Computed values

| formula | symmetry | case | method | remark | surface energy γ [J m-2] |
|---|---|---|---|---|---|
| ZnIn2SeS3 | P1 | (101) surface | r²SCAN | may be polar | 0.52 |
| Sc2IrGa | P4/mmm | (001) surface | r²SCAN | - | 1.48 |
| Hf3C2O(011) surface | Immm | - | r²SCAN | - | 1.93 |
| MnSiO3 | C2/c | (110) surface | r2SCAN+U | - | 0.84 |